First-principles data

compound	case	theory	remark	forward activation barrier from the adsorbed reactant [eV]	saddle-point energy with respect to the gaseous reactant [eV]
reaction RuCp2* → Ru(Cp)* + (Cp)* on Ru(0001) precovered with 1.3 (Cp) per nm²	1.59 nm² cell	rev-vdW-DF2	this method missed its lab check on clean surfaces' barriers; DFT didn't follow the whole path	1.30	0.59